Computed values

PBEsol + non-self-consistent spin-orbit coupling on rescaled r2SCAN geometries run on Au (space group Fm-3m, #225), free-standing [110] nanowire (d = 1.33 nm), 23 atoms/cell finished: Fermi-level DOS per atom = 0.298 states/(eV atom)
PBEsol on rescaled r2SCAN geometries run on RuAl (space group Pm-3m, #221), free-standing (110) nanofilm (thickness 1.05 nm), 5-atomic-layer slab, ordered Cl adsorption on the top side at a coverage of 7.9 × 10¹⁴ atoms/cm² (remark: functionals differ widely on its moments) finished: N(E_F) per atom of the conductor = 0.998 states/(eV atom)
r²SCAN run on CuAl2 (space group I4/mcm, #140), free-standing (100) nanofilm (thickness 0.8 nm), 8 atomic planes, both surfaces truncated at the Al plane 1.09 Å above the next Al plane finished: Fermi-level DOS per atom = 0.226 states/(eV atom)
LDA on PBEsol geometries run on CoSi2 (space group Fm-3m), randomly placed interstitial H atoms, 2.9 per 100 lattice sites finished: Fermi-level DOS per atom = 0.30 states/(eV atom)
LDA on PBEsol geometries run on NiSi (space group Pnma, #62), randomly distributed substitutional Si on Ni sites, 6% of Ni sites, equivalent to 3.1 per 100 total lattice sites (remark: a cell changed shape, which a film might not allow) finished: Fermi-level DOS per atom = 0.33 states/(eV atom)
RPBE on rescaled r2SCAN geometries run on Rh (space group Fm-3m, #225), free-standing [111] nanowire (d = 0.56 nm), 12 atoms/cell (remark: a lower magnetic state may have been missed) finished: Fermi-level DOS per atom = 1.96 states/(eV atom)
RPBE on rescaled r2SCAN geometries run on CoSi (space group P2_13, #198), free-standing (100) nanofilm (thickness 0.44 nm), 8 layers of atoms, each face ending in cobalt and silicon, cut 1.32 Å above the Co/Si layer beneath (remark: functionals differ widely on its moments) finished: Fermi-level DOS per atom = 0.925 states/(eV atom)
GGA-PBEsol run on CuAl (space group C2/m, #12), anti-site disordering, LRO parameter 0.90, ordered = 1, random = 0 finished: Fermi-level DOS per atom = 0.21 states/(eV atom), energy per atom relative to the perfect crystal = 0.031 eV per atom
PBEsol + non-self-consistent spin-orbit coupling on rescaled r2SCAN geometries run on Ir (space group Fm-3m, #225), free-standing (110) nanofilm (thickness 0.68 nm), 5-atomic-layer slab, ordered F adsorption on the top side at a coverage of 9.5 × 10¹⁴ atoms/cm² (remark: functionals differ widely on its moments) finished: N(E_F) per atom of the conductor = 1.50 states/(eV atom)
r²SCAN run on NiSi2 (space group Fm-3m, #225), free-standing [110] nanowire (d = 0.81 nm), Ni5Si10 per period, 15 atoms in total (remark: magnetic here, unlike the bulk, perhaps spuriously; another spin state competes) finished: Fermi-level DOS per atom = 0.345 states/(eV atom)
RPBE on rescaled r2SCAN geometries run on Ru (space group P63/mmc), free-standing 0.43 nm thick (0001) film, 2 atomic layers finished: Fermi-level DOS per atom = 1.16 states/(eV atom)
RPBE on rescaled r2SCAN geometries run on Ta (space group Im-3m, #229), free-standing (110) nanofilm (thickness 2.34 nm), thickness of 10 atomic planes finished: Fermi-level DOS per atom = 1.38 states/(eV atom)
GGA-PBEsol run on amorphous Mo54Si36O10, melt-quenched (remark: a learned potential made the glass) finished: DOS(E_F) = 0.57 states/(eV atom)
r²SCAN run on Mo (space group Im-3m), free-standing 1.12 nm thick (110) film, 5 atomic layers, with 7.1 F atoms/nm² adsorbed in an ordered layer on the top face finished: N(E_F) per atom of the conductor = 0.651 states/(eV atom)
r2SCAN on PBEsol geometries run on Rh2Si (space group Pnma, #62), anti-site disordering, LRO parameter 0.74, ordered = 1, random = 0 (remark: the perfect host distorts too) finished: Fermi-level DOS per atom = 0.71 states/(eV atom), energy per atom relative to the perfect crystal = 0.191 eV per atom
LDA on PBEsol geometries run on Al3Li (space group Pm-3m), randomly placed Al atoms on Li sites, 5.8 per 100 lattice sites, or 23% of the Li sites finished: Fermi-level DOS per atom = 0.36 states/(eV atom)